Computed values

Formula & Case & Functional & Remark & Result \\
\hline
homogeneous gas reaction in which PtCl2(CO)2 and In(CH3)3 swap ligands to yield Pt(CH3)Cl(CO)2 and In(CH3)2Cl & - & r2SCAN-D4//ωB97X-D3(BJ) & not checked against measurements & activation enthalpy at 298 K relative to the separated reactants on the singlet surface 19.3 kJ/mol \\
the gas-phase abstraction Rh(acac)(cod) + CH3 → Rh(cyclo[CH2CH2CHCHCH2CHCHCH])(acac) + CH4 & acac: acetylacetonate, cod: 1,5-cyclooctadiene & r2SCAN-D4//ωB97X-D3(BJ) & the same calculation in ωB97M-V missed its lab check on activation energies & Δ‡H at 298 K (doublet PES, referenced to separated reactants) 15.3 kJ/mol \\
protonolysis reaction VOCl3(g) + N2H4(g) → VO(NH2NH)Cl2(g) + HCl(g) & - & r2SCAN-D4//ωB97X-D3(BJ) & the same calculation in ωB97M-V missed its lab check on activation energies; the saddle lies below the separated products & activation enthalpy at 298 K relative to the separated reactants on the singlet surface -27.6 kJ/mol \\
gas-phase abstraction Rh(EtCp)(chd) + OH → Rh(cyclo[C(CHCH3)CHCHCHCH])(chd) + H2O & chd: 1,3-cyclohexadiene & PW6B95-D3(BJ)//ωB97X-D3(BJ) & the same calculation in ωB97M-V missed its lab check on activation energies; a lower saddle may exist & Δ‡H at 298 K (doublet PES, referenced to separated reactants) -17.4 kJ/mol \\
the gas-phase protolysis MoH2(EtCp)2 + HCOOH → MoH(EtCp)2(HCOO) + H2 & - & PBE0-D3(BJ)//ωB97X-D3(BJ) & the same calculation in ωB97M-V missed its lab check on activation energies & activation enthalpy at 298 K relative to the separated reactants on the singlet surface 134.7 kJ/mol \\
protonolysis reaction SiCl2(OCH3)2(g) + CH3OH(g) → SiCl(OCH3)3(g) + HCl(g) & - & PBE0-D3(BJ)//ωB97X-D3(BJ) & the same calculation in ωB97M-V missed its lab check on activation energies; part of the path wasn't followed, so the barrier may be higher & activation enthalpy at 298 K relative to the separated reactants on the singlet surface 58.6 kJ/mol \\
Ta(N(CH3)2)5(g) + CH3(g) → Ta(CH3NCH2)(N(CH3)2)4(g) + CH4(g) & - & PBE0-D3(BJ)//ωB97X-D3(BJ) & the same calculation in ωB97M-V missed its lab check on activation energies & Δ‡H at 298 K (doublet PES, referenced to separated reactants) 14.1 kJ/mol \\
protonolysis reaction SiClI(CH3)2(g) + HI(g) → SiClI2CH3(g) + CH4(g) & - & CCSD(T)//ωB97X-D3(BJ) & the same calculation in ωB97M-V missed its lab check on activation energies; its basis overbinds saddles with such heavy atoms, so the barrier is probably too low & activation enthalpy at 298 K relative to the separated reactants on the singlet surface 189.2 kJ/mol \\
gas-phase abstraction from the antimony complex Sb(N(CH3)2)3 by H, yielding Sb(CH3NCH2)(N(CH3)2)2 and H2 & - & ωB97M-V//ωB97X-D3(BJ) & this method missed its lab check on activation energies & Δ‡H at 298 K (doublet PES, referenced to separated reactants) 8.6 kJ/mol \\
gas-phase addition Mo((CH3)3CN)2Cl2 + HCl → Mo((CH3)3CNH)((CH3)3CN)Cl3 & - & r2SCAN-D4//ωB97X-D3(BJ) & not checked against measurements & activation enthalpy at 298 K relative to the separated reactants on the singlet surface -6.2 kJ/mol \\
homogeneous gas reaction in which AlHF2 and SiH4 swap ligands to yield AlH2F and SiH3F & - & ωB97M-V//ωB97X-D3(BJ) & not checked against measurements; the saddle lies below the separated products & activation enthalpy at 298 K relative to the separated reactants on the singlet surface 48.4 kJ/mol \\
homogeneous gas reaction in which TaH(CH3)3Cl and SiH4 swap ligands to yield TaH2(CH3)3 and SiH3Cl & - & r2SCAN-D4//ωB97X-D3(BJ) & not checked against measurements; the saddle lies below the separated products & activation enthalpy at 298 K relative to the separated reactants on the singlet surface 81.0 kJ/mol \\
the gas-phase abstraction Al(CH3CH(CH3)O)(CH3)2 + H → Al(CH3CH(CH2)O)(CH3)2 + H2 & - & PW6B95-D3(BJ)//ωB97X-D3(BJ) & the same calculation in ωB97M-V missed its lab check on activation energies & Δ‡H at 298 K (doublet PES, referenced to separated reactants) 23.4 kJ/mol \\
gas-phase reaction CoCp2 + SiF(OSiH3)3 → CoCpF + Si(OSiH3)3(cyclo[CHCHCHCHCH]) & second reactant: a molecular model of a fluoride; surface modeled: silica & PBE0-D3(BJ)//ωB97X-D3(BJ) & not checked against measurements; the saddle lies below the separated products & transition-state enthalpy relative to the free reactants at 298 K for the quartet pathway 128.4 kJ/mol \\
the gas-phase ligand exchange Sb(N(CH3)2)3 + Zn(C2H5)2 → Sb(N(CH3)2)2(C2H5) + Zn(N(CH3)2)(C2H5) & - & ωB97M-V//ωB97X-D3(BJ) & not checked against measurements & activation enthalpy at 298 K relative to the separated reactants on the singlet surface 40.9 kJ/mol \\
bimolecular gas-phase abstraction step O + Al(C2H5)3 → Al(CH3CH)(C2H5)2 + OH & - & ωB97M-V//ωB97X-D3(BJ) & this method missed its lab check on activation energies; the saddle lies below the separated products & TS enthalpy relative to isolated reactants (triplet surface, T = 298 K) -150.5 kJ/mol \\
gas-phase Ru(p-cymene)(chd) + CH3 ⟶ Ru(cyclo[C(CH(CH3)2)CHCHC(CH2)CHCH])(chd) + CH4 & chd: 1,3-cyclohexadiene, cymene: p-cymene & r2SCAN-D4//ωB97X-D3(BJ) & the same calculation in ωB97M-V missed its lab check on activation energies & Δ‡H at 298 K (doublet PES, referenced to separated reactants) 27.1 kJ/mol \\
gas-phase abstraction Cu(P(CH3)3)(acac) + Cl → Cu(P(CH2)(CH3)2)(acac) + HCl & acac: acetylacetonate & r2SCAN-D4//ωB97X-D3(BJ) & the same calculation in ωB97M-V missed its lab check on activation energies; the saddle lies below the separated products & Δ‡H at 298 K (doublet PES, referenced to separated reactants) -99.3 kJ/mol \\
the gas-phase reaction Mo(MeCp)(CO)(NO) + C6H5OH → MoH(OC6H5)(MeCp)(CO)(NO) & second reactant: a molecular model of a phenolic hydroxyl; surface modeled: an oxidised carbon mask, or a resist & ωB97M-V//ωB97X-D3(BJ) & not checked against measurements & activation enthalpy at 298 K relative to the separated reactants on the singlet surface -11.7 kJ/mol \\
the gas-phase oxidative addition Pt(CH2CHCH2)2 + HCl → PtH(CH2CHCH2)2Cl & - & PBE0-D3(BJ)//ωB97X-D3(BJ) & the same calculation in ωB97M-V missed its lab check on activation energies & activation enthalpy at 298 K relative to the separated reactants on the singlet surface 79.6 kJ/mol \\
protonolysis reaction SiH2I2(g) + HN(CH3)2(g) → SiHI2N(CH3)2(g) + H2(g) & - & r2SCAN-D4//ωB97X-D3(BJ) & the same calculation in ωB97M-V missed its lab check on activation energies & activation enthalpy at 298 K relative to the separated reactants on the singlet surface 98.0 kJ/mol \\
gas-phase protolysis Co(EtCp)2 + HCl → Co(EtCp)Cl + EtCpH & EtCpH: 1-ethylcyclopentadiene & ωB97M-V//ωB97X-D3(BJ) & this method missed its lab check on activation energies; part of the path wasn't followed, so the barrier may be higher & transition-state enthalpy relative to the free reactants at 298 K for the quartet pathway 51.7 kJ/mol \\
the gas-phase protolysis BCl2OCH3 + CH3OH → BCl(OCH3)2 + HCl & - & r2SCAN-D4//ωB97X-D3(BJ) & the same calculation in ωB97M-V missed its lab check on activation energies & activation enthalpy at 298 K relative to the separated reactants on the singlet surface 9.0 kJ/mol \\
gas-phase protolysis Ni(CH2CHCH2)Cp + CH3CH2OH → Ni(CH3CH2O)Cp + CH3CHCH2 & - & r2SCAN-D4//ωB97X-D3(BJ) & the same calculation in ωB97M-V missed its lab check on activation energies & TS enthalpy relative to isolated reactants (triplet surface, T = 298 K) 69.9 kJ/mol \\